Within r²SCAN + T-matrix and Boltzmann transport, substitutional Ti on the Si site (Ti<sub>Si</sub>) in 3C-silicon carbide (F-43m) (N<sub>defect</sub> = 1E+20 cm-3, zero defect charge) (remark: this method missed its lab check; may not be converged in the phonon mesh) is found to have a lattice thermal conductivity at 300 K (with only the defect's mass change) of 365 W/(m K) and a lattice thermal conductivity at 300 K (with only the defect's force-constant change) of 340 W/(m K).